DFT results

1. amorphous lanthanum gallium oxide (La0.6Ga0.4O1.5): r²SCAN with HSE06's shift (remark: a learned potential made the glass) computed Tauc-plot optical bandgap 4.53 eV, n (λ = 633 nm) 1.996